Simulation summary

## TiVAl2 [I4/mmm], (100) surface plane, 7.7 Å thick
r2SCAN meta-GGA results
mean distance to the nearest neighbour: 2.676 Å
distance between the film's outermost nuclei: 5.857 Å
shortest distance between two atoms: 2.648 Å

## Zr3Fe2Rh, (110) thin film, around 9 Å thick, {110} surface in the parent cubic setting, substitutional Ru on the outermost Fe sites
DFT (PBEsol) results
mean distance to the nearest neighbour: 2.670 Å
height between the outermost atoms: 6.987 Å
distance from a replaced site to the nearest atom of the rest of the film: 2.575 Å

## Co3Ni2Al5, (101) thin film, around 11 Å thick, {510} surface in the parent cubic setting, substitutional In on the outermost Al sites
DFT (PBEsol) results
mean distance to the nearest neighbour: 2.427 Å
height between the outermost atoms: 11.23 Å
distance from a replaced site to the nearest atom of the rest of the film: 2.602 Å

## BaPt [P63/mmc], (11-20) surface, 5.0 Å film
r2SCAN meta-GGA results
mean distance to the nearest neighbour: 2.898 Å
distance between the film's outermost nuclei: 3.292 Å
shortest distance between two atoms: 2.731 Å

## NaAlF4 [Cmcm], (110) surface, 7.1 Å film
r2SCAN meta-GGA results
mean distance to the nearest neighbour: 1.840 Å
distance between the film's outermost nuclei: 6.390 Å
shortest distance between two atoms: 1.725 Å

## Pd8SbSe2 [C2/m], (100) surface plane, 13.9 Å thick
r2SCAN meta-GGA results
mean distance to the nearest neighbour: 2.584 Å
distance between the film's outermost nuclei: 12.49 Å
shortest distance between two atoms: 2.461 Å

## GaAl4AsSb4 [R3m], (11-20) surface plane, 8.6 Å thick
r2SCAN meta-GGA results
mean distance to the nearest neighbour: 2.591 Å
distance between the film's outermost nuclei: 7.171 Å
shortest distance between two atoms: 2.424 Å

## Ti2RhC [R-3m], (11-20) surface plane, 5.9 Å thick
r2SCAN meta-GGA results
mean distance to the nearest neighbour: 2.175 Å
distance between the film's outermost nuclei: 4.500 Å
shortest distance between two atoms: 2.041 Å